Computed values

According to PET-OMAD-S (machine-learned potential), rhombohedral ordered GeS₀.₂₅Te₀.₇₅ (R3̄m, No. 166) has an enthalpy of formation of -0.12 eV/atom. According to PET-OMat-S+D3(BJ) (machine-learned potential), CdHgZn2Te4 (P-42m) (remark: without LO-TO splitting) has a maximum zone-center phonon frequency (no LO-TO splitting) of 173 cm-1. At the HISS level, rhombohedral C1 O3 Rb1 (R3̄c, No. 167) shows a C44 of 6.39 GPa, a Poisson's ratio (Hill) of 0.354, a longitudinal wave speed cL in a polycrystal of 2.965 km s⁻¹, a transverse sound velocity vt of the polycrystalline aggregate of 1.411 km s⁻¹ and an elastic Debye temperature θD of 173.0 K. According to DFT (LDA), tetragonal Cu2 Ti1 (P4/nmm, No. 129) has an atomic volume of 12.6 Å^3/atom.